| Crystal | Space group | System | Functional | Remark | Result |
|---|---|---|---|---|---|
| 1T-TiS2 | - | point defect Zr_Ti, substituted fraction x = 1/9 | MS0 | doubtful: it includes the strain energy of another functional's geometry | substitutional energy -0.56 eV |
| CaRh2GeP | #107 | point defect In_Ge, 11.1% In-doped | GGA-PBEsol | - | near-Fermi-level density of states (DOS, window half-width ≈ 0.4 eV) 0.467 states/eV per atom |
| Y2IrNi | #225 | neutral point defect V_Y, pure-element reservoirs, 32-atom supercell | mBEEF | doubtful: it includes the strain energy of another functional's geometry | defect formation enthalpy ΔH_f 3.31 eV |
| SrGeN2 | P21/c | neutral O interstitial, 32-atom cell | HSE | - | maximum host-atom displacement 0.313 Å |
| PdAg2F5 | #2 | neutral point defect V_Ag, 32-atom supercell | r²SCAN | - | mean outward displacement of first-shell atoms from the defect site 0.134 Å; maximum host-atom displacement 0.359 Å |
| Cd8TeSe4S3 | #8 | - | r²SCAN | - | mean atomic volume 28.3 Å³/atom |
| Ti4HfGe3 | #140 | - | GGA-PBEsol | - | mean atomic volume 16.3 Å³/atom |
| PdCu4Au2 | #115 | - | BLYP | doubtful: it includes the strain energy of another functional's geometry | PdAu6–PdCu6 mixing energy (P4/mmm endmembers as reference) -35.41 meV/atom |